DFT results

When TaVCo6 (P-6m2) is calculated with DFT (PBEsol), the density of states within about 0.2 eV of the Fermi level is 0.918 states/eV per atom.